When TlFe2Br8 (C2/m) is calculated with r2SCAN+U+rVV10, the Pugh ratio (K/G) is 2.49, the compressional wave velocity is 1.93 km/s, the shear wave velocity is 0.98 km/s, the average acoustic velocity is 1.10 km/s, the TD is 103 K and the minimum lattice contribution to the thermal conductivity is 0.21 W m⁻¹ K⁻¹.
We ran DFT-r2SCAN on TiNb2Au (P4mm) (remark: metallic, and in good metals electrons carry most of the heat) and found that its Pugh ratio (K/G) is 3.40, its compressional wave velocity is 4.73 km/s, its shear wave velocity is 2.17 km/s, its average acoustic velocity is 2.45 km/s, its TD is 281 K and its minimum lattice contribution to the thermal conductivity is 0.75 W m⁻¹ K⁻¹.
When TeSe2 (P1) is calculated with r2SCAN+rVV10, the Pugh ratio (K/G) is 2.01, the compressional wave velocity is 2.47 km/s, the shear wave velocity is 1.35 km/s, the average acoustic velocity is 1.51 km/s, the TD is 143 K and the minimum lattice contribution to the thermal conductivity is 0.29 W m⁻¹ K⁻¹.
We ran r2SCAN+rVV10 on Ag6TaVS8 (P-4m2) and found that its Pugh ratio (K/G) is 2.70, its compressional wave velocity is 2.99 km/s, its shear wave velocity is 1.49 km/s, its average acoustic velocity is 1.67 km/s, its TD is 166 K and its minimum lattice contribution to the thermal conductivity is 0.37 W m⁻¹ K⁻¹.
When 3R-Ta2CS2 is calculated with r2SCAN+rVV10 (remark: metallic, and in good metals electrons carry most of the heat), the Pugh ratio (K/G) is 1.56, the compressional wave velocity is 3.88 km/s, the shear wave velocity is 2.28 km/s, the average acoustic velocity is 2.53 km/s, the TD is 298 K and the minimum lattice contribution to the thermal conductivity is 0.74 W m⁻¹ K⁻¹.
When LaYSn6 (P4/mmm) is calculated with DFT-r2SCAN (remark: metallic, and in good metals electrons carry most of the heat), the Pugh ratio (K/G) is 2.77, the compressional wave velocity is 3.51 km/s, the shear wave velocity is 1.73 km/s, the average acoustic velocity is 1.95 km/s, the TD is 194 K and the minimum lattice contribution to the thermal conductivity is 0.43 W m⁻¹ K⁻¹.
When DyNiGe2 (Cmcm) is calculated with DFT-r2SCAN (remark: metallic, and in good metals electrons carry most of the heat), the Pugh ratio (K/G) is 2.46, the compressional wave velocity is 4.45 km/s, the shear wave velocity is 2.29 km/s, the average acoustic velocity is 2.56 km/s, the TD is 294 K and the minimum lattice contribution to the thermal conductivity is 0.75 W m⁻¹ K⁻¹.
When Sr3Ni2Zn2As4 (P-3m1) is calculated with DFT-r2SCAN (remark: metallic, and in good metals electrons carry most of the heat), the Pugh ratio (K/G) is 1.77, the compressional wave velocity is 4.62 km/s, the shear wave velocity is 2.62 km/s, the average acoustic velocity is 2.91 km/s, the TD is 310 K and the minimum lattice contribution to the thermal conductivity is 0.70 W m⁻¹ K⁻¹.
When ordered Mg0.25Hg0.75Se (I-42m) is calculated with r2SCAN+rVV10, the Pugh ratio (K/G) is 3.89, the compressional wave velocity is 3.18 km/s, the shear wave velocity is 1.39 km/s, the average acoustic velocity is 1.57 km/s, the TD is 154 K and the minimum lattice contribution to the thermal conductivity is 0.36 W m⁻¹ K⁻¹.
When Sr2PdPt (P21/m) is calculated with DFT-r2SCAN (remark: metallic, and in good metals electrons carry most of the heat), the Pugh ratio (K/G) is 2.11, the compressional wave velocity is 3.28 km/s, the shear wave velocity is 1.77 km/s, the average acoustic velocity is 1.98 km/s, the TD is 197 K and the minimum lattice contribution to the thermal conductivity is 0.43 W m⁻¹ K⁻¹.
We ran DFT-r2SCAN on MgVFe4 (F-43m) (remark: metallic, and in good metals electrons carry most of the heat) and found that its Pugh ratio (K/G) is 1.48, its compressional wave velocity is 6.12 km/s, its shear wave velocity is 3.65 km/s, its average acoustic velocity is 4.04 km/s, its TD is 506 K and its minimum lattice contribution to the thermal conductivity is 1.3 W m⁻¹ K⁻¹.
We ran DFT-r2SCAN on PdSi4P4 (P1) and found that its Pugh ratio (K/G) is 1.63, its compressional wave velocity is 7.07 km/s, its shear wave velocity is 4.11 km/s, its average acoustic velocity is 4.56 km/s, its TD is 518 K and its minimum lattice contribution to the thermal conductivity is 1.2 W m⁻¹ K⁻¹.